1. Zr3PbB5 [P-3m1], (0001) surface: r2SCAN work function 4.6 eV
2. monoclinic SbSe2 [C2/m]: r²SCAN+rVV10 bulk modulus 29 GPa
3. CaSO3 [P21/c]: r2SCAN magnetic moment 0.0 μB/atom
4. triclinic As2Cr4O11 [P-1]: r2SCAN volume 11 Å³/atom
5. monoclinic C5Ti6 [C2/m]: r2SCAN elongation of the equilibrium shape 1.01, flatness of the equilibrium shape 1.01, share of the equilibrium shape on its main form of face 64 %, mean surface energy of the equilibrium shape 2.02 J/m², formation energy of a 5 nm particle -0.778 eV per atom, sphericity of the equilibrium shape 0.82
6. Zr3Pt2CuIn2Sb [Cm]: HSE06 calculated least direct gap 0.64 eV, calculated band gap with spin-orbit coupling 0.58 eV
7. monoclinic Al2Cu7O10 [C2/m]: PBEsol volume 10 Å³/atom
8. monoclinic In3S8ScTl4 [Cc], carriers: holes: HSE06 with spin-orbit coupling where it matters, at 300 K density-of-states mass of the holes in HSE06 1.18 mₑ
9. AuHf2(PO4)3 [C2]: r2SCAN volume 14 Å³/atom
10. trigonal BrCu2HIrLa4Si3 [P3m1]: r2SCAN magnetic moment 0.0 μB/atom
11. monoclinic GaO2Tl [P21/m]: r2SCAN volume 16 Å³/atom
12. NbMo4ReSi2 [P-4m2]: r2SCAN magnetic moment 0.0 μB/atom
13. cubic KNa2Sb [Fm-3m], (110) face: r²SCAN+rVV10 surface energy 0.5 J/m2
14. Sc3RuBr4 [Pnma], (001) surface: r2SCAN surface energy 0.1 J/m2
15. orthorhombic B16Cd2PbTi10 [Immm]: r2SCAN elongation of the equilibrium shape 1.01, flatness of the equilibrium shape 8.94, share of the equilibrium shape on its main form of face 82 %, mean surface energy of the equilibrium shape 0.69 J/m², sphericity of the equilibrium shape 0.46
16. orthorhombic Cu2Pt [Pmmm]: r2SCAN formation energy -0.2 eV/atom
17. triclinic O7Ta2Ti [P-1], (001) face: r2SCAN ionization potential 6.8 eV
18. monoclinic Mo3O14V2 [P21/m]: r2SCAN density 3.95 g/cm³, energy above competing phases 23 meV/atom, cohesive energy 5.67 eV/atom
19. LiSr2SiCl [P63/mmc]: r²SCAN+rVV10 shear modulus 24 GPa, Young's modulus 58 GPa
20. orthorhombic B6LiSi [Imma], (010) face, same facet, different termination: r2SCAN (remark: may be polar) surface energy 2.0 J/m2
21. cubic BaMgO6SrW [F-43m]: r2SCAN bulk modulus 141 GPa
22. tetragonal MoNZr [P4/nmm], (001) face: r²SCAN+rVV10 work function 2.9 eV
23. monoclinic Al2Hg3Li2Mg2S9 [Cm], (010) face: r²SCAN+rVV10 ionization potential 6.3 eV
24. tetragonal Ag2CuTi [P4/nmm]: r2SCAN shear modulus 38 GPa, Young's modulus 103 GPa